* 2H-elemental silver, -3.6% biaxial strain in the (0001) plane: GFN1-xTB (tight binding) lowest ω_opt(Γ) (< 0 if imaginary) 48.90 cm^-1
* TiNbN2 (space group P4/mmm): GGA-PBE formation enthalpy -1.4 eV per atom